Calculated properties

Task: estimate the HSE06 result for a (112̄0)-oriented HfP₂Pd₂ surface (space group P3̄m1, #164) (5.8 Å film).
Answer: theoretical band-gap energy 0.0 eV

Q: What does LDA give for Ir3Co (space group R-3m)?
A: The DOS within ~0.2 eV of EF is 1.077 states/eV per atom, the mean magnitude of the group velocity on the Fermi surface is 4.981 10⁵ m/s, the near-EF spin polarization is -8.68 % and the maximum local spin moment is 1.335 μB.

Task: estimate the r2SCAN+rVV10 result for a (110)-oriented AuNiSr₃ surface (space group C2/m, #12) (12.0 Å film).
Answer: workfunction 2.7 eV

Q: What does r2SCAN give for Mg3Y3Au2Al (space group P-62m)?
A: The DOS within ~0.4 eV of EF is 0.601 states/eV per atom.